Task: estimate the vdW-DF2 result for rhombohedral Si3C [R3m] (at 7.5 GPa).
Answer: DOS within ~0.2 eV of EF 0.115 states/eV per atom

Q: What does rVV10+SOC give for trigonal Ti2VS3Se3 [P3m1]?
A: The DOS within ~0.2 eV of EF is 0.382 states/eV per atom, the maximum local spin moment is 0.867 μ_B and the largest single-atom μ_orb (magnitude) is 0.010 μ_B.